With HSE06 on r2SCAN geometries, we obtain for an O atom (bonded to 1 In, 1 Ga and 2 Zn; 3.93 Å from the defect) at interstitial H (charge +1; as a hydroxyl; nearest metals Ga at 2.5 Å, Zn at 2.5 Å, Zn at 2.7 Å, Ga at 2.7 Å and Ga at 2.8 Å) in non-crystalline InGaZnO$_4$ (remark: such values missed their lab check; a learned potential made the glass; includes a lasting rearrangement of the glass) a quadrupole coupling C_Q of ¹⁷O of -3.23 MHz.
Calculations on the reaction O-H* + HfCpCl3 → O-Hf(C5H5)Cl2* + HCl (HfCpCl3 = trichloro(cyclopentadienyl)hafnium) at a full inhibitor layer of acetic acid (bound by AcOH + OH* → C2H3O2* + H2O; 3.4 per nm²), less one molecule per cell, on amorphous SiO2 with 4.1 OH per nm² (1.45 nm² cell) with ωB97M-V//r2SCAN+rVV10 (remark: not checked against measurements; one patch of a glass that a learned potential made; the slab has a lower form) yield a transition-state energy (relative to the separated reactants) of -0.36 eV, an activation barrier (from the adsorbed state) of 0.67 eV, a shift of the transition-state energy by the inhibitor (inhibited less uninhibited surface, each at its best site) of -0.01 eV, a reaction energy (from the separated reactants to the adsorbed products) of -0.52 eV and a reaction energy (from the separated reactants to the separated products) of -0.22 eV.